We ran r²SCAN+rVV10 on cubic Fr2RbScAt6 (space group Fm-3m, cubic) and found that its formation energy is -1.35 eV/atom.

When CaRh12B6 (space group R-3m) is calculated with r²SCAN, the formation energy is -0.38 eV/atom.

We ran r²SCAN+U+rVV10 on monoclinic RbTlCuCl4 (space group P21/m, monoclinic) and found that its formation energy is -1.27 eV/atom.

We ran r²SCAN on orthorhombic ScSi2 (space group Cmcm, orthorhombic) and found that its formation energy is -0.51 eV/atom.

When trigonal Fr3La(AsO4)2 (space group P-3m1, trigonal) is calculated with r²SCAN, the formation energy is -2.15 eV/atom.

We ran r²SCAN on monoclinic KInP2O7 (space group P21/c, monoclinic) and found that its formation energy is -2.39 eV/atom.

When rhombohedral Cs3Y3USe8 (space group R-3m, rhombohedral) is calculated with r²SCAN+rVV10, the formation energy is -1.95 eV/atom.

When Ca3Te2Se (space group P-3m1) is calculated with r²SCAN+rVV10, the formation energy is -2.04 eV/atom.

We ran r²SCAN+rVV10 on triclinic Ba2GdAlTe5 (space group P-1, triclinic) and found that its formation energy is -1.59 eV/atom.

When LiHF (space group Fmmm) is calculated with r²SCAN+rVV10, the formation energy is -2.08 eV/atom.

We ran r²SCAN on rhombohedral YMg2Au4Ga (space group R-3m, rhombohedral) and found that its formation energy is -0.59 eV/atom.

When C8H15N5O8 (space group P-1) is calculated with r²SCAN+rVV10, the formation energy is -0.64 eV/atom.

When tetragonal Ti2Ru5GaB2 (space group P4/mbm, tetragonal) is calculated with r²SCAN, the formation energy is -0.63 eV/atom.

When NaTlTeCl6 (space group P-31c) is calculated with r²SCAN+rVV10, the formation energy is -1.18 eV/atom.

When monoclinic Cs3NpSn2Te6 (space group C2/m, monoclinic) is calculated with r²SCAN+rVV10, the formation energy is -0.91 eV/atom.

We ran r²SCAN+U on CuMg2WO6 (space group P1) and found that its formation energy is -2.25 eV/atom.

We ran r²SCAN on orthorhombic YMg2GaGe2 (space group Pmc21, orthorhombic) and found that its formation energy is -0.41 eV/atom.

When orthorhombic Gd3Cu4Ge4 (space group Immm, orthorhombic) is calculated with r²SCAN, the formation energy is -0.65 eV/atom.

We ran r²SCAN+rVV10 on NbBi2 (space group C2/m) and found that its formation energy is 0.00 eV/atom.

We ran r²SCAN+rVV10 on monoclinic C3H6Cl4CuN2O (space group P21/c, monoclinic) and found that its formation energy is -0.50 eV/atom.

We ran r²SCAN on Na2HoSbS4 (space group P2/m) and found that its formation energy is -1.45 eV/atom.

We ran r²SCAN on rhombohedral Li2Pd4HgPb (space group R-3m, rhombohedral) and found that its formation energy is -0.40 eV/atom.

When orthorhombic Ra2La2Fe4O11 (space group Cmmm, orthorhombic) is calculated with r²SCAN+U, the formation energy is -2.58 eV/atom.

We ran r²SCAN on rhombohedral Sc4MgRu2Ga (space group R-3m, rhombohedral) and found that its formation energy is -0.48 eV/atom.